rev-vdW-DF2 gives the reaction MoN(CO)* → MoN* + CO* on Mo(110) (remark: the saddle is mainly another motion than the bond's breaking) a molybdenum-carbon distance in the activated complex (bond being broken) of 3.14 angstrom, a magnitude of the imaginary frequency at the transition state in the rigid-slab approximation of 36 cm⁻¹, a total net Bader charge of the adsorbed species in the TS geometry of -1.88 e and a change in forward activation energy on including zero-point energy of -0.03 eV.